First-principles data

loss of one H atom from adsorbed CH3CH2CH2CH2 to the Ru(10-15) surface, leaving CH3CH2CHCH2* and H* by optB88-vdW//rev-vdW-DF2 (remark: the same calculation in rev-vdW-DF2 missed its lab check) -> forward activation barrier from the adsorbed reactant 0.09 eV
polar Pca2₁ HfO2 containing Sc on 6.25% of cation sites together with compensating O-site vacancies on 1.56% of O sites, (111) film at -2% biaxial strain, one quasi-random Hf30Sc2O63 cell by r2SCAN+rVV10 (remark: not checked against measurements) -> mean static dielectric constant at fixed strain 19.8, clamped out-of-plane dielectric constant of the film (static) 20.7, ε_∞ (mean) 4.71, ε_11^S (static, a = long axis) 17.6, clamped static relative permittivity along b 20.7, ε_33^S (static, polar axis c) 20.9
amorphous In-Ga-Zn oxide (In:Ga:Zn = 4:2:3), O atom (bonded to 2 In, 1 Ga and 1 Zn; 2.70 Å from the defect) at interstitial H (charge -1; as H on metal; nearest metals In at 2.0 Å, In at 2.0 Å, In at 2.3 Å, Zn at 3.0 Å and Zn at 3.0 Å) by r²SCAN (remark: not checked against measurements; a learned potential made the glass; usually not the lowest form at this charge; includes a lasting rearrangement of the glass; without the cell's charged background, about 0.2 eV higher per unit of positive charge; with the core hole its sign may differ) -> initial-state contribution to the O 1s binding energy shift from the average over O atoms in the defect-free film 0.15 eV, initial-state chemical shift of the O 1s XPS binding energy from the same atom's defect-free value -0.04 eV
β-Ga2O3 (C2/m), C on O's site next to C on O's site, charge -2, at a 3-fold site of O, Ci but nearly C2h symmetry by r²SCAN -> C-C bond distance at the defect site 1.578 angstrom, total spin magnetic moment 0 μ_B
Si-doped tetragonal HfO2 (P42/nmc, 12.5% cation substitution) with dopants sequentially filling adjacent cation planes perpendicular to the a axis of the polar phase, stress-free, Hf28Si4O64 cell by r²SCAN (remark: not checked against measurements; the tetragonal cell is distorted, and is tetragonal only on average) -> ε_∞ (mean) 4.51
amorphous InGaZnO4 of low density (5.24 g/cm³), O atom (bonded to 1 Ga and 2 Zn; 3.65 Å from the defect) at interstitial H (charge -1; as a hydroxyl; nearest metals Ga at 2.4 Å, Zn at 2.5 Å, Zn at 2.5 Å, In at 2.6 Å and In at 3.1 Å) by r²SCAN (remark: not checked against measurements; a learned potential made the glass; metals trap two of the electrons, and in HSE06 such forms are almost never as stable as charge +1; includes a lasting rearrangement of the glass; without the cell's charged background, about 0.2 eV higher per unit of positive charge; with the core hole its sign may differ) -> initial-state contribution to the O 1s binding energy shift from the average over O atoms in the defect-free film -0.44 eV, initial-state chemical shift of the O 1s XPS binding energy from the same atom's defect-free value -0.42 eV
antimony-doped SiGe (F-43m) with a dopant concentration of 3.7×10²⁰ atoms/cm³ (1.56% of the silicon replaced), ordered alloy, periodic array of neutral dopants, at the undoped r2SCAN lattice, no spin-orbit coupling by TASK on r2SCAN geometries (remark: the same calculation in HSE06 missed its lab check) -> Fermi level position with respect to the valence band edge (E_F − E_v) 1.229 eV, m*_e,opt 0.326 m₀, plasma energy E_p without background dielectric screening 1.24 eV
CO-covered Al/Ni-terminated NiAl(110), 0.94 nm² cell by r2SCAN+rVV10//rev-vdW-DF2 (remark: not checked against measurements; a forced packing, past saturation; lies above a mixture of thinner and denser layers in rev-vdW-DF2) -> coverage-averaged adsorption energy at 13.8/nm², per adsorbate, negative when stable -0.88 eV
SiClF3 adsorbed on the Co/Si termination of CoSi(100) by rev-vdW-DF2 -> minimum bond length from adsorbed-species chlorine to surface cobalt 2.49 angstrom, longest fluorine-silicon bond length in the adsorbate 1.58 angstrom, length of the Si–Cl bond in the adsorbed state 2.04 angstrom
indium(III) antimonide (InSb) (F-43m), extrinsic stacking fault (ESF) on (111) by r²SCAN -> expansion normal to the fault plane 0.019 angstrom, electron potential energy discontinuity at the fault, positive if higher on the cation-face side 0.000 eV
non-crystalline In–Ga–Zn oxide with [In]:[Ga]:[Zn] = 4:1:1, Ga atom (bonded to 5 O; 3.24 Å from the defect) at an O vacancy (charge +2; the missing O was bonded to 3 In and 1 Zn; nearest metals Zn at 2.1 Å, In at 2.4 Å, In at 2.7 Å, In at 2.8 Å and Ga at 3.2 Å) by HSE06 on r2SCAN geometries (remark: such values missed their lab check; a learned potential made the glass; includes a lasting rearrangement of the glass; the sign means little, as η is near 1) -> ⁷¹Ga quadrupolar coupling constant C_Q -15.4 MHz
W-substitutional Ag in freestanding ML 2H-WS2 by HSE06 (remark: such sites, shapes and spins missed their lab check) -> μ_spin, net, at charge +1 0.0 μ_B, shortest Ag–S bond length, charge state +1 2.47 angstrom, Bader charge of the Ag atom in charge state +1 0.40 e, μ_spin, net, at charge 0 1 μ_B, shortest Ag–S bond length, charge state 0 2.48 angstrom, Bader charge of the Ag atom in charge state 0 0.41 e